DFT results

Within RPBE//r²SCAN+rVV10, the reaction O-BCl2* + NH3 → O-BCl(NH2)* + HCl (co-reactant's ligand exchange; following O-H* + BCl3 → O-BCl2* + HCl; the grafted B is bonded to one O of the surface) on α-cristobalite SiO2(101) surface with a single-silanol density of 4.9 nm⁻² (slab model with a 1.63 nm² lateral cell) (remark: r2SCAN+rVV10 missed its lab check on barriers) is found to have an activation energy from the adsorbed state of 0.81 eV and a transition-state energy relative to the separated reactants of -0.15 eV.
Within HSE06-D3(BJ)//r²SCAN+rVV10 with a ωB97M-V cluster correction, the etch step (*Si)GeH2F → *SiF + GeH2(g) (GeH2 leaving) on Si(111) with a monolayer of H (one on each outermost Si atom) (simulation box with 1.15 nm² in-plane area) (remark: r2SCAN+rVV10 missed its lab check on barriers; the products lie above the transition state; the saddle covers only part of the step) is found to have an activation energy barrier of 1.45 eV and an effective barrier (largest energy rise from an earlier to a later state along the pathway, including desorption) of 1.46 eV.